Calculated properties

Task: estimate the HSE06 on r2SCAN geometries result for a Zn atom (neighbours O at 1.90, 1.96 and 2.02 Å; nearest metal In at 3.03 Å; 1.89 Å from the defect) at an O vacancy (charge +1; the missing O was bonded to 2 In and 2 Zn; nearest metals Zn at 1.9 Å, In at 2.1 Å, In at 2.4 Å, Ga at 3.0 Å and Zn at 3.4 Å) in InGaZnO4 in the amorphous state (remark: not checked against measurements; a learned potential made the glass; it may ionize in a larger cell; the isotropic part lacks core polarization; this form is never the stable one in HSE06).
Answer: isotropic ⁶⁷Zn hyperfine coupling 197 MHz, principal ⁶⁷Zn hyperfine value (smallest in size) 188 MHz, principal ⁶⁷Zn hyperfine value (middle in size) 189 MHz and principal ⁶⁷Zn hyperfine value (largest in size) 213 MHz